First-principles data

crystal  system  functional  remark  reaction energy (electronic) [eV]  Gibbs free energy of reaction at 200 °C and 1 bar partial pressure of each gas [eV]  Gibbs free energy of reaction at 300 °C and 1 bar partial pressure of each gas [eV]  Gibbs free energy of reaction at 400 °C and 1 bar partial pressure of each gas [eV]
reaction Ru(Me-amd)2(CO)2(g) + SiH4(g) → Ru(s) + SiH3N(C(CH3)(NCH3))(CH3)(g) + CH3NHCHCH2(g) + CH2NH(g) + 2 CO(g)  Me-amd: N,N'-dimethylacetamidinate  r2SCAN+rVV10//rev-vdW-DF2  this method missed its lab check, putting depositions too far uphill  2.83  0.50  0.04  -0.42
reaction 3 NiCp(NO)(g) + AlCl3(g) + 21/2 H2(g) → Ni3Al(s) + 3 CpH(g) + 3 HCl(g) + 3 NH3(g) + 3 H2O(g)  -  optB88-vdW//rev-vdW-DF2  this method missed its lab check, putting depositions too far uphill  -7.93  -5.59  -5.43  -5.24
reaction 1/2 [RhCl(CO)2]2(g) → Rh(s) + 1/2 Cl2(g) + 2 CO(g)  -  rev-vdW-DF2  this method missed its lab check, putting depositions too far uphill  2.45  1.01  0.74  0.47
reaction MoCp(CO)2(NO)(g) + 3/2 O2(g) → Mo(s) + HCN(g) + 6 CO(g) + 2 H2(g)  -  RPBE//rev-vdW-DF2  this method missed its lab check, putting depositions too far uphill  -0.06  -5.38  -6.34  -7.29
reaction Ir(MeCp)(cod)(g) + 75/4 O2(g) → Ir(s) + 14 CO2(g) + 19/2 H2O(g)  cod: 1,5-cyclooctadiene  optB88-vdW//rev-vdW-DF2  this method missed its lab check, putting depositions too far uphill  -78.01  -80.01  -80.52  -81.03
reaction 3 Ir(acac)3(g) + 5/2 Si2H6(g) → Ir3Si5(s) + 9/2 CH3CHCH2(g) + 9 CH2CO(g) + 9/2 C2H4(g) + 9/2 CO2(g) + 15/2 H2(g)  acac: acetylacetonate  optB88-vdW//rev-vdW-DF2  this method missed its lab check, putting depositions too far uphill  9.93  -10.13  -13.87  -17.57
reaction Ir(C2H4)2Cp(g) + AlI3(g) + 1/2 H2(g) → IrAl(s) + CpH(g) + 2 C2H4(g) + 3/2 I2(g)  -  optB88-vdW//rev-vdW-DF2  this method missed its lab check, putting depositions too far uphill  0.84  -0.60  -0.89  -1.17